Simulation summary

InGa₃AlAs₅ [R3m, no. 160] | DFT-LDA (remark: doubtful: it includes the strain energy of another functional's geometry) | energy of formation: -0.3 eV per atom